First-principles data

PBEsol on rescaled r²SCAN geometries predicts that one additional Br atom incorporated in an amorphous TaN matrix (in one cell, at the highest saddle of the easiest endless path, with nearby atoms Ta 2.48, N 2.55, Ta 2.56, Ta 2.68, Ta 2.77, Ta 2.79, Ta 2.79, Ta 3.07 Å away, without zero-point energy) (remark: not checked against measurements; a cell of the glass isn't fully settled; the settled glass's own saddles weren't calculated, which makes the barrier unsure; for H in metallic glasses such barriers are mostly above the measured ones; a learned potential made the glass) has an activation energy for permeation per atom relative to Br2 gas of 4.68 eV. r²SCAN+rVV10 predicts that SrTiO3(001) (tetragonal, SrO-terminated), starting from the bare surface, with 7.4 O per square nanometre exchanged for 2 F apiece (simulation cell with a 1.21 nm² cross-section parallel to the surface) (remark: a rebuilt layer, which a real surface needn't reach) has a mean Bader charge before modification of surface Ti bonded to 1 F of the added atoms of 2.32 e, a post-modification mean Bader charge of surface Ti bound to 1 added F of 2.34 e, a mean interatomic distance, prior to modification, along the Ti–O back bonds that stay intact, for surface Ti binding 1 added F of 1.957 Å and a dbb(Ti–O), mean over intact back bonds, after modification, surface Ti bonded to 1 added F of 1.946 Å. optB88-vdW//rev-vdW-DF2 predicts that TiI4* dissociation to TiI3* and I* on CH3-precovered (8.8 nm⁻²), Si-terminated C54-TiSi2(111) (1.36 nm² of surface per periodic cell) (remark: the same calculation in rev-vdW-DF2 missed its lab check on clean surfaces' barriers; the surface itself rearranges; the layer rearranges into a higher form than its reference, and a lower one may exist; may include a further rebuilding of the surface; it binds differently on the clean surface; the clean surface's value is doubtful) has a change in transition-state energy from the clean surface, with both energies relative to the gas of 2.20 eV. PBEsol gives the band of the bend of OH bonded to Si (the highest in wavenumber of 3 such; one mode per cell) at the reacting site before the step O-H* + SiH3(NiPr2) → O-SiH3* + HNiPr2 on amorphous SiO2 with 4.1 OH per nm² (1.5 nm² cell) (remark: not checked against measurements; one small patch, and a learned potential made the glass) an IIR per cell (E ⊥ surface) of 21 km/mol. PBE0-D3(BJ)/SMD//B3LYP-D4 with no outer waters predicts that the aqueous conversion of [Bi(C4H5O6)(H2O)7]²⁺ (square antiprismatic, singlet, ligand bound by 1 carboxyl O, protonated at alcohol O ×2 and carboxyl O) to [Bi(C4H5O6)(H2O)6]²⁺ (pentagonal bipyramidal, singlet, ligand bound by 1 carboxyl O, protonated at alcohol O ×2 and carboxyl O) (balanced by liquid water; ligand, in any protonation state: L-tartrate) (remark: not checked against measurements) has a standard Gibbs energy change at 25 °C of 17.5 kJ/mol. LAK on r²SCAN geometries gives a Zn atom (bonded to 4 O; 3.65 Å from the defect) at interstitial H (charge -1; as H on metal; nearest metals Zn at 1.7 Å, Zn at 1.8 Å, Zn at 1.9 Å, Zn at 2.6 Å and Zn at 3.3 Å) in amorphous Ga-Zn-O with Ga:Zn = 1:2 (remark: such values missed their lab check; a learned potential made the glass; usually not the lowest form at this charge) a ⁶⁷Zn quadrupole coupling C_Q (eQV_zz/h) of 24.0 MHz. RPBE//rev-vdW-DF2 predicts that the loss of one H atom from adsorbed RhH(CO)4 to the Rh(111) surface, leaving Rh(CO)4* and H*, at a NH precoverage of 6.0 per nm² (1.01 nm² of surface per periodic cell) (remark: a bond is so stretched that an adsorbate may be little more than its pieces; the layer rearranges into a higher form than its reference, and a lower one may exist; an adsorbed state may be short-lived; it may split as it lands; the top lies below the separated reactants or products) has an intrinsic activation energy of the surface step, from the adsorbed reactant of -0.03 eV. r2SCAN predicts that diffusion of the interstitial H along the coincidence interface of C54 TiSi2(001) with Ru(0001) (matched at 1:3 surface cells, rotated by 29.9°, Ru strained by 2% and 1.4%, with a the shortest axis and c the longest) (remark: this method missed its lab check; an idealized interface; the defect probably lies lower away from the interface) has a migration energy barrier in the [110] direction of 0.40 eV, an in-plane diffusion barrier normal to [110] of 0.40 eV, a lowest-direction migration energy relative to bulk of 0.01 eV and a migration barrier in the easiest direction minus the bulk's, plus the segregation energy of -0.10 eV. r²SCAN with half a core hole gives an O atom (neighbours Ga at 1.94 Å (which has 5 O), Ga at 2.09 Å (6 O), In at 2.22 Å (5 O), In at 2.24 Å (6 O)) in amorphous In-Ga-O with In:Ga = 1:1 (defect-free, melt-quenched sample 5, broadened by 1 eV, energy scale aligned to the experimental peak of ZnO) (remark: not checked against measurements; a learned potential made the glass) an absorption cross-section at the only O K-edge peak of 1.29 Mb. DD-PBE0 on HSE06 geometries gives Fe replacing Zr in monoclinic ZrO2 (charge -2, spin 2, about C1 symmetry, nucleus: Zr with 7 O at 1.96 to 2.34 Å, 3.87 Å from the atom with the most spin) a spin-up minus spin-down electron count in the atom's Voronoi cell of 0.005 electrons. HSE06 gives Pd replacing Mg in MgO (charge 0, spin 1, about Oh symmetry, nucleus: O with 5 Mg at 2.04 to 2.11 Å and 1 Pd at 2.20 Å, 2.2 Å from the atom with the most spin, mean of 6 alike) a ¹⁷O isotropic hyperfine coupling constant of -30.9 MHz, an axial component of the ¹⁷O hyperfine tensor, (A∥ − A_iso)/2 of -9.31 MHz, a CQ(¹⁷O) of -2.31 MHz, a η of 0.00, a spin-up minus spin-down electron count in the atom's Voronoi cell of 0.100 electrons and a spin-up minus spin-down s occupation in the atom's PAW sphere of 0.008 electrons. DD-PBE0 on HSE06 geometries predicts that a Mg–Si defect pair (Mg_Hf–Si_Hf) in ordered Hf0.5Zr0.5O2 (No. 7) (polar orthorhombic phase, Hf and Zr in alternate (001) planes, charge -1, spin 1/2, about C1 symmetry, nucleus: O with 2 Hf at 2.08 to 2.15 Å, 1 Zr at 2.20 Å and 1 O at 2.34 Å, 2.34 Å from the atom with the most spin) (remark: this charge is never the stable one) has a ¹⁷O isotropic hyperfine coupling constant of -39.4 MHz, an axial component of the ¹⁷O hyperfine tensor, (A∥ − A_iso)/2 of -37.4 MHz, a CQ(¹⁷O) of -2.30 MHz and a spin-up minus spin-down electron count in the atom's Voronoi cell of 0.223 electrons. rev-vdW-DF2 gives the reaction Hf(cyclo[CCHCHCHCH])Cl* → Hf(cyclo[CCHCHCHCH])* + Cl* on Hf/N-terminated HfN(100) (remark: this method missed its lab check) an intrinsic activation energy of the surface step, from the adsorbed reactant of 1.21 eV. r2SCAN predicts that V_O defect in the interface region of a-HfO2 on a-In2O3 (site in the amorphous HfO2 film, 4.1 Å off interface 1, CN = 4 (Hf)) (remark: one site in one model; shallow levels aren't counted; the defect moves or rebonds away from this site; a lower structure may be missing) has a stable charge state across the a-In2O3 band gap of 2 e. r²SCAN+rVV10 with HSE06 band edges predicts that a Ti interstitial defect in ordered Ga0.5Al0.5Sb (No. 115) (chemically ordered alloy) (remark: a lower state may be missing; a further charge may be stable) has a lowest stable net charge of 0.00 e. r²SCAN + transition-state theory with a kT/h prefactor gives an O vacancy near the interface of SiO2-on-Si(001) (structure model 3) (5.7 Å into the amorphous SiO2 from interface 1, total charge 0, reaction: Si-Si + H2O → Si-OH + H-Si) (remark: one path at one site in one model; not checked against measurements) a common logarithm of the forward rate coefficient in s⁻¹, with zero-point correction, at 125 °C of -3.1, a common logarithm of the forward rate coefficient in s⁻¹, with zero-point correction, at 400 °C of 3.7, a log10 of the backward rate constant in s⁻¹, including ZPE correction, at 125 °C of -26.9 and a log10 of the backward rate constant in s⁻¹, including ZPE correction, at 400 °C of -10.4.